DFT results

Mg$_2$Ti$_2$CO$_3$ [R$\bar{3}$m, no. 166] by PBEsol => density 4.43 g/cm³, states at Fermi level 0.26 per eV per atom
TaTe4 [P4/ncc] by r²SCAN+rVV10 => density 7.75 g/cm³, energy above competing phases -21 meV/atom, cohesive energy 3.97 eV/atom, states at Fermi level 0.15 per eV per atom
Li$_{12}$(PO$_2$S$_2$)(PO$_4$)$_3$ [Cm, no. 8] by r²SCAN+rVV10 => density 2.43 g/cm³, energy above competing phases 47 meV/atom, cohesive energy 4.87 eV/atom
LiAl$_7$Si$_2$N$_{10}$ [Pca2$_1$, no. 29] by r2SCAN => density 3.20 g/cm³, energy above competing phases 14 meV/atom, cohesive energy 5.72 eV/atom
Hg2O [P-3m1] by r²SCAN+rVV10 => density 13.66 g/cm³, energy above competing phases 81 meV/atom, cohesive energy 1.66 eV/atom, states at Fermi level 0.12 per eV per atom
Li$_3$Au$_3$Sn$_2$ [P$\bar{4}$m2, no. 115] by PBEsol => density 10.18 g/cm³, states at Fermi level 0.25 per eV per atom
Cs$_3$Ag$_2$Pb$_2$Cl$_9$ [Cmce, no. 64] by r2SCAN => density 4.22 g/cm³, cohesive energy 3.11 eV/atom
Ba$_2$AuBi [Fm$\bar{3}$m, no. 225] by r²SCAN+rVV10 => density 7.97 g/cm³, energy above competing phases 24 meV/atom, cohesive energy 3.73 eV/atom